Ag2AuIn [F-43m, #216] / LAK (remark: doubtful) / mean Fermi velocity 13.82 10⁵ m/s
Cs2PdH4 [P42/mnm] / DFT-PBEsol / lowest optical phonon at the zone centre (negative if imaginary) 31.39 cm⁻¹ / mean electronic relative permittivity 3.053 / long-wavelength refractive index (mean over directions) 1.747 / birefringence (extraordinary less ordinary index) 0.021
RbAgS [P4/nmm, #129] / TASK / electron effective mass 0.36 electron masses
SiSe2 [Ibam, #72] / HSE06+D3 / calculated smallest direct gap 3.237 eV